First-principles data

According to optB86b-vdW, a neutral barium monovacancy (V_Ba) (9-fold site) in Ba2MgP2 (space group Cmc21, No. 36) (supercell size: 30 atoms, reference: pure elements) (remark: doubtful: it includes the strain energy of another functional's geometry) has a formation energy E_f of 4.87 eV.
At the DFT (LDA) level, a neutral silver monovacancy (V_Ag) (site 4 of 4) in Ag4CuIn (space group P3m1, No. 156) (supercell size: 24 atoms, reference: pure elements) (remark: doubtful: it includes the strain energy of another functional's geometry) shows a formation energy E_f of 1.49 eV.
According to DFT-PBEsol, an aluminum substitutional on germanium (Al_Ge) (site 2 of 3) in La2PdAu3Ge4 (space group P-4m2, No. 115) (1 out of 16) has a density of states within about 0.4 eV of the Fermi energy of 0.432 states/eV per atom.
At the DFT (r2SCAN) level, Sc2FePt (space group P4/mmm, No. 123) (remark: doubtful) shows a ⟨v_F⟩ of 6.976 10⁵ m/s.
According to DFT (r2SCAN), the tetragonal silver tantalate (100) surface (film 8.3 angstroms in thickness) has a surface formation energy of 1.20 J/m².
According to DFT (LDA), the CrB-type strontium monogermanide (001) surface (space group Cmcm, No. 63) (film 10.3 angstroms in thickness) (remark: doubtful: it includes the strain energy of another functional's geometry) has a surface formation energy of 0.79 J/m².
At the DFT (r2SCAN) level, a fluorine substitutional on nitrogen (F_N) in δ′-niobium mononitride (5.56% F doping) shows a density of states within about 0.4 eV of the Fermi energy of 0.217 states/eV per atom.
According to hybrid DFT (HSE06), the (10-10) surface of CaPd4Ga2Al (space group R-3m) (3.7 Å film) has an electron work function of 3.39 eV.